Calculated properties

Within r²SCAN, rhombohedral Ca-Ni-Ga compound Ca₂Ni₁₆Ga [R3m] is found to have a Fermi-level density of states of 1.02 per eV per atom. tetragonal barium lanthanum selenide BaLa₂Se₄ [I4̄2d] was studied in r2SCAN+rVV10 shifted to the HSE06 gap, where its computed absorption onset energy minus bandgap equals 0.22 eV, its energy at which direct absorption first reaches 10 per micrometre equals 3.09 eV, its α_dir(589 nm) equals 0.00 per μm and its ideal solar cell efficiency η (thickness L = 0.5 μm, direct absorption) equals 7.3 %. rhombohedral La-Co-Ga compound LaCo₂Ga [R3̄m] was studied in r²SCAN, where its real part of the dielectric function at 633 nm equals -4.7 and its imaginary part of the dielectric function at 633 nm equals 19. Within r2SCAN+rVV10 shifted to the HSE06 gap, K2MnSnTe4 [I-42m] is found to have an ordinary refractive index at 589 nm of 3.00 and a refractive index n in the crystallographic c direction at λ = 589 nm of 3.73.